When orthorhombic CsRbAuP (Ama2) is calculated with PET-MAD-S 1.6 (machine-learned potential), the isotropic shear modulus μ (Hill approximation) is 7.50 GPa, the Hill Young's modulus E_H is 19.98 GPa, the Poisson's ratio from the Hill-averaged bulk and shear moduli is 0.332, the longitudinal sound velocity v_l (polycrystalline) is 2.315 km/s, the polycrystalline transverse sound velocity is 1.161 km/s and the Debye temperature Θ_D from the average sound velocity is 120.5 K.
We ran PET-OMat-S (machine-learned potential) on monoclinic Ga4AlP3Sb2 (Cm) and found that its isotropic shear modulus μ (Hill approximation) is 38.98 GPa, its Hill Young's modulus E_H is 96.14 GPa, its Poisson's ratio from the Hill-averaged bulk and shear moduli is 0.233, its Vickers hardness predicted by an empirical model is 5.885 GPa, its longitudinal sound velocity v_l (polycrystalline) is 5.034 km/s and its polycrystalline transverse sound velocity is 2.969 km/s.
When triclinic CaNi2In2 (P-1) is calculated with PET-OMat-S (machine-learned potential), the isotropic shear modulus μ (Hill approximation) is 23.83 GPa, the Hill Young's modulus E_H is 63.70 GPa, the Poisson's ratio from the Hill-averaged bulk and shear moduli is 0.337, the longitudinal sound velocity v_l (polycrystalline) is 3.929 km/s, the polycrystalline transverse sound velocity is 1.950 km/s and the Debye temperature Θ_D from the average sound velocity is 238.0 K.
When tetragonal Ca2Pd3Al4Ge (P-4m2) is calculated with PET-OMat-S (machine-learned potential), the isotropic shear modulus μ (Hill approximation) is 15.84 GPa, the Hill Young's modulus E_H is 44.49 GPa, the second-order elastic constant C11 is 93.24 GPa, the second-order elastic constant C12 is 57.75 GPa, the second-order elastic constant C13 is 75.96 GPa and the second-order elastic constant C33 is 108.0 GPa.